CsAg3Se2 (space group C2/m) was studied in HSE06 with spin-orbit coupling, where its excess of the least direct gap over the band gap by HSE06 with spin-orbit coupling equals 0.00 eV and its narrowing of HSE06's band gap by spin-orbit coupling equals 0.04 eV.
KTl3Cl4 (space group Im-3m) was studied in r2SCAN+rVV10, where its density equals 6.09 g/cm³, its energy above competing phases equals 9 meV/atom and its cohesive energy equals 3.13 eV/atom.
CaHf7S12 (space group C2/m) was studied in r²SCAN, where its shear modulus equals 42 GPa and its Young's modulus equals 104 GPa.
Tb5ZrN6 (space group C2/m) was studied in r²SCAN, where its bulk modulus equals 186 GPa.
Within r2SCAN+rVV10, Y3AgSiSe7 (space group P63) is found to have a density of 5.69 g/cm³, an energy above competing phases of -2 meV/atom and a cohesive energy of 4.85 eV/atom.
Cu16HgIn8Al8S31 (space group P1) was studied in r2SCANh, where its volume equals 20.0 Å³/atom.
KTeO3F (space group P21/c) was studied in r2SCAN+rVV10, where its shear modulus equals 9 GPa and its Young's modulus equals 26 GPa.
Within r²SCAN, MnMoN2 (space group P63/mmc) is found to have a net magnetic moment of 0.00 μB/atom.
ordered RbNa0.25Li0.75O (space group Cm) was studied in r²SCAN, where its electronic permittivity by r2SCAN equals 3.07.
the (10-2) Pd2AlSi surface (space group P21) was studied in r²SCAN, where its surface energy equals 1.07 J/m2.
ordered LiSrSb0.75As0.25 (space group Pm) was studied in r2SCAN+rVV10, where its density equals 4.33 g/cm³, its energy above competing phases equals 12 meV/atom and its cohesive energy equals 3.28 eV/atom.
Within r2SCAN+rVV10, the (001) stannite-type Cu2CdSiTe4 surface (against: TiO2) is found to have a semilocal ionisation energy of 4.60 eV and a semilocal electron affinity of 3.85 eV.
Co3Al2Si (space group P-3m1) was studied in r²SCAN, where its shear modulus equals 119 GPa and its Young's modulus equals 301 GPa.
HfZr2P (space group P42/n) was studied in r²SCAN, where its shear modulus equals 72 GPa and its Young's modulus equals 184 GPa.
CsAsSeS5 (space group P1) was studied in r2SCAN+rVV10, where its shear modulus equals 5 GPa and its Young's modulus equals 13 GPa.
Within HSE06, Bi4Ta3IO16 (space group P1) is found to have a calculated band gap of 3.54 eV.